crystal	system	theory	remark	theoretical Cd p in-gap level position (majority spin, mean) relative to the valence band maximum [eV]	theoretical E<sub>min</sub> − E<sub>VBM</sub> of the majority-spin Cd p in-gap band [eV]	theoretical top of the majority-spin Cd p impurity band in the band gap, measured from the valence band maximum [eV]	occupancy of the majority-spin Cd p level in the band gap [%]	Cd site projection of the spin-majority Cd p-derived gap state [%]
4H-SiC:Cd (P63mc, [Cd] = 1.3×10²¹ cm⁻³, 2.78% of C sites)	neutral dopants periodically arranged on hexagonal sites (4 Si neighbors, symmetry 3m), undoped lattice constants from r2SCAN, SOC omitted	LAK on r²SCAN geometries	not checked against measurements; another form is close in energy, and other methods may prefer it	2.09	1.68	2.68	74	29